{"formula": "KY2MnO5", "sg": "Immm", "xc": "r²SCAN+U", "volume [Å³ per atom]": 13.5}
{"formula": "Ag4TeF10", "sg": "I4/m", "xc": "DFT-r2SCAN", "electrons per atom (filled shells, F 2p)": 5.6, "band centre from the Fermi level (filled shells, F 2p) [eV]": -3.98}
{"formula": "Sr2LaMg", "sg": "P4mm", "xc": "DFT-r2SCAN", "magnetisation [T]": 0.087, "spin polarisation at Fermi level [%]": 44}
{"formula": "Cr4Ni15Zn", "sg": "P4/mmm", "xc": "DFT-r2SCAN", "formation energy [eV per atom]": -0.01}